According to PBEsol, Pb4GeSeTe4 (R3m) (-1.6% biaxial strain in the (0001) plane) has an out-of-plane strain ε⊥ for the (0001) orientation of 1.694 %.